Task: estimate the DFT (PBEsol) result for Ti_Ca in cubic calcium fluoride in #225 (on 1 of 16 sublattice sites).
Answer: ΔE_sub 4.0 eV